Simulation summary

Q: What does r2SCAN on r2SCAN+rVV10 geometries give for a Si atom (in SiH3; bonded to 3 H, and to O of the surface) of the adsorbed product of the step O-H* + SiH3(NiPr2) → O-SiH3* + HNiPr2 on α-quartz SiO₂(101̄0) with 7.6 vicinal OH/nm² (adsorbed at a surface density of 0.76 × 10¹⁴ per cm²) (remark: the product may have lower forms)?
A: The Bader charge of Si (ground state) is 2.77 e, the Bader charge of Si (with the core hole, counting its charge) is 2.19 e and the adsorbate's gain of Bader electrons with the core hole (which overstates the charge transfer) is 0.25.

Q: What does r2SCAN on r2SCAN+rVV10 geometries give for a surface Si atom (bonded to 3 N, and to C of the adsorbate; 0.2 Å below the adsorbate-free surface's top heavy atom) beside intact adsorbed AlMe2(OiPr) on bare β-Si3N4(0001) (coverage 0.67 per nm²) (remark: the surface is metastable, as it has a lower form; at best metastable, as a reacted form is lower)?
A: The Bader charge of Si (ground state) is 3.00 e and the Bader charge of Si (with the core hole, counting its charge) is 2.76 e.

Q: What does r2SCAN on r2SCAN+rVV10 geometries give for a surface Si atom (bonded to 3 Si, and to N of the adsorbate; 0.4 Å below the adsorbate-free surface's top heavy atom; one of 2 alike) beside intact adsorbed Zr(NEtMe)4 on bare Si(100), with buckled dimers (p(2×2)) (coverage 0.42 per nm²) (remark: partly dissociated, with a bond stretched by over 18%)?
A: The Bader charge of Si (ground state) is 0.42 e, the Bader charge of Si (with the core hole, counting its charge) is -0.49 e and the range of the initial-state Si 2p3/2 shifts over the like atoms (highest less lowest) is 0.07 eV.